compound	space group	case	theory	remark	smallest-magnitude principal value of the ¹³C hyperfine tensor [MHz]	intermediate-magnitude principal value of the ¹³C hyperfine tensor [MHz]	largest-magnitude principal component of the carbon-13 HFC tensor [MHz]	part of the ¹³C hyperfine constant a_iso due to core-electron spin polarization [MHz]
4H-SiC	P63mc	As on Si's site next to interstitial O, 4H polytype, charge 0, spin 1/2, on the quasi-cubic site of Si, about C1 symmetry, nucleus: C with 4 Si at 1.88 to 1.90 Å, 3.6 Å from the atom with the most spin	HSE06	this charge is never the stable one; probably depends on the cell's size	31.9	32.3	32.9	0.96
cubic diamond (carbon)	-	interstitial carbon, charge +1, spin 1/2, about D2 symmetry, nucleus: C with 4 C at 1.52 to 1.55 Å, 2.45 Å from the atom with the most spin, mean of 4 alike	HSE06	-	3.80	3.91	6.19	0.12